First-principles data

Compound & Space group & Method & Formation energy [eV/atom] \\
\hline
rhombohedral Ta$_3$C$_2$ & R$\bar{3}$m & r2SCAN meta-GGA & -0.71 \\
orthorhombic Pd$_5$Ag$_2$Si$_3$ & Cmcm & r2SCAN meta-GGA & -0.42 \\